Computed values

According to r²SCAN molecular dynamics, the recoil ejection of F from the surface of (111) face of silicon with every top atom singly terminated by hydrogen and a subsequent HF loading of 1.7 nm⁻² (F atom 0.10 Å below the topmost atom, with 1 F-Si bond to the surface, 4.324 eV recoil along the outward surface normal, 1.15 nm² cell, 0 K, single trajectory) (remark: may be off, as the trajectory didn't conserve energy well) has a polar emission angle of F2(SiH) on clearing the surface of 57 °, a lateral KE of the ejected F2(SiH) as it comes clear of 0.27 eV, a rovibrational kinetic energy of F2(SiH) as it clears the surface of 0.57 eV, a slab kinetic energy at the moment of F2(SiH) escape of 0.20 eV and a largest substrate-atom displacement u_max at the instant the emitted F2(SiH) gets clear of 0.26 Å.
According to r²SCAN molecular dynamics, the recoil ejection of F from the surface of Si0.5Ge0.5(100)-(2×1):H surface (initially one H per dimer atom) with HF added at a coverage of 2.4 nm⁻² (outermost F atom with 1 F-Si bond to the surface, 5.374 eV recoil along the outward surface normal, 1.22 nm² cell, 0 K, single trajectory) (remark: may be off, as the trajectory didn't conserve energy well) has a polar emission angle of F3Si on clearing the surface of 39 °, a lateral KE of the ejected F3Si as it comes clear of 0.07 eV, a rovibrational kinetic energy of F3Si as it clears the surface of 1.24 eV, a slab kinetic energy at the moment of F3Si escape of 0.14 eV and a largest substrate-atom displacement u_max at the instant the emitted F3Si gets clear of 0.16 Å.